Mg4Ag2Au3 (space group C2/m)
functional: DFT (r2SCAN)
bandwidth of hyperbolic dispersion: 0.00 eV
average interband ε₂ between 800 and 2500 nm: 32

YPd4Pt (space group C2/m, monoclinic)
functional: DFT (r2SCAN)
bandwidth of hyperbolic dispersion: 0.00 eV
average interband ε₂ between 800 and 2500 nm: 40

Pt2AuB (space group R3m, rhombohedral)
functional: DFT (r2SCAN)
bandwidth of hyperbolic dispersion: 0.00 eV
average interband ε₂ between 800 and 2500 nm: 26

La4AsP2Te (space group P2/m, monoclinic)
functional: r2SCAN+rVV10
bandwidth of hyperbolic dispersion: 0.00 eV
average interband ε₂ between 800 and 2500 nm: 1.1

La2SnBi5 (space group Cmmm)
functional: r2SCAN+rVV10
bandwidth of hyperbolic dispersion: 0.00 eV
average interband ε₂ between 800 and 2500 nm: 49

LaMg2Ni2 (space group C2/m, monoclinic)
functional: DFT (r2SCAN)
bandwidth of hyperbolic dispersion: 0.00 eV
average interband ε₂ between 800 and 2500 nm: 36

Ca2LaZn4 (space group Immm, orthorhombic)
functional: DFT (r2SCAN)
bandwidth of hyperbolic dispersion: 0.00 eV
average interband ε₂ between 800 and 2500 nm: 42

DyCuSi (space group P63/mmc, hexagonal)
functional: DFT (r2SCAN)
bandwidth of hyperbolic dispersion: 0.18 eV
average interband ε₂ between 800 and 2500 nm: 31

La6InBi (space group P4/mmm)
functional: DFT (r2SCAN)
bandwidth of hyperbolic dispersion: 0.00 eV
average interband ε₂ between 800 and 2500 nm: 46

Ni3CuZn4 (space group I4/mmm)
functional: DFT (r2SCAN)
bandwidth of hyperbolic dispersion: 0.00 eV
average interband ε₂ between 800 and 2500 nm: 23

Sr2PdAlO6 (space group I4/m)
functional: DFT (r2SCAN)
bandwidth of hyperbolic dispersion: 0.00 eV
average interband ε₂ between 800 and 2500 nm: 1.2

Mg2CuAu4Sn (space group R-3m, rhombohedral)
functional: DFT (r2SCAN)
bandwidth of hyperbolic dispersion: 0.00 eV
average interband ε₂ between 800 and 2500 nm: 43

Mg14CuAl (space group P-6m2, hexagonal)
functional: DFT (r2SCAN)
bandwidth of hyperbolic dispersion: 0.00 eV
average interband ε₂ between 800 and 2500 nm: 83

ScMgCu4Al2 (space group P4/mmm, tetragonal)
functional: DFT (r2SCAN)
bandwidth of hyperbolic dispersion: 0.00 eV
average interband ε₂ between 800 and 2500 nm: 40

MnRh3Ge2 (space group P63/mmc, hexagonal)
functional: DFT (r2SCAN)
bandwidth of hyperbolic dispersion: 0.00 eV
average interband ε₂ between 800 and 2500 nm: 32

CaPt2In5 (space group Immm, orthorhombic)
functional: DFT (r2SCAN)
bandwidth of hyperbolic dispersion: 0.00 eV
average interband ε₂ between 800 and 2500 nm: 35